With r2SCAN, we obtain for CsAu3Ga2 [Pnma, No. 62] a volume-normalized absorption cross section of a small nanosphere in water (400–700 nm) of 20 μm²/μm³ and a volume-normalized absorption cross section of a small nanosphere in water (700–1350 nm) of 5.5 μm²/μm³.

With r2SCAN, we obtain for MnPd4Ag [Pmmm] a Mn-site V_zz of 2.31 ×10²¹ V/m², an EFG asymmetry parameter η at the Mn site of 0.41, a Mn quadrupolar coupling constant C_Q (absolute value) of 18.4 MHz, a highest ν_NQR(Mn) of 5.36 MHz, an Ag-site V_zz of 0.83 ×10²¹ V/m² and an EFG asymmetry parameter η at the Ag site of 0.67.

With r2SCAN, we obtain for 2-manganese tetraphosphide an elastic constant C24 of 6.7 GPa, an elastic constant C25 of -0.6 GPa, an elastic constant C26 of -16.8 GPa, an elastic constant C34 of -23.5 GPa, an elastic constant C35 of 3.7 GPa and an elastic constant C36 of 14.5 GPa.

Calculations on BaSrGa2Ge2 [P63/mmc] with r2SCAN yield an interband imaginary permittivity ε″ at 0.5 eV of 12, an interband imaginary permittivity ε″ at 0.75 eV of 10, an interband imaginary permittivity ε″ at 1 eV of 9.2, an interband imaginary permittivity ε″ at 1.25 eV of 9.2, an interband imaginary permittivity ε″ at 1.5 eV of 9.4 and an interband imaginary permittivity ε″ at 2 eV of 13.

With r2SCAN, we obtain for Rh5SnP [P4/mmm, No. 123] a mean atomic volume of 15 Å^3/atom.

With r2SCAN, we obtain for silver difluoride [I4/mcm, No. 140] a m_h* (ab plane) of 3.2 m0 and a c-axis hole mass m_h,c of 7.6 m0.

Calculations on Ag5Zn2Sn [I4/mmm, No. 139] with r2SCAN yield a Zn-site V_zz of 2.09 ×10²¹ V/m², an EFG asymmetry parameter η at the Zn site of 0.32, a Zn quadrupolar coupling constant C_Q (absolute value) of 6.16 MHz, a highest ν_NQR(Zn) of 1.81 MHz, a Sn-site V_zz of -2.17 ×10²¹ V/m² and an EFG asymmetry parameter η at the Sn site of 0.00.

With r2SCAN, we obtain for NdNi2In [Pmma, No. 51] a number of electrons in occupied 5d states per Nd atom of 2.4, an E_F-referenced center of mass of the occupied Nd 5d partial DOS of -2.43 eV, a number of electrons in occupied 3d states per Ni atom of 8.9, an E_F-referenced center of mass of the occupied Ni 3d partial DOS of -1.79 eV, a number of electrons in occupied 5s states per In atom of 1.2 and an E_F-referenced center of mass of the occupied In 5s partial DOS of -6.01 eV.